Simulation summary

pristine (100) surface of TiN, reaction Ru(dmbd)(CO)3 → RuC9H10O3* (in which its C bonds to the surface's N; Ru(dmbd)(CO)3 = tricarbonyl(2,3-dimethylbutadiene)ruthenium), supercell area of 1.16 nm² | r²SCAN+rVV10 | length of the new C-N bond in the product: 1.38 angstrom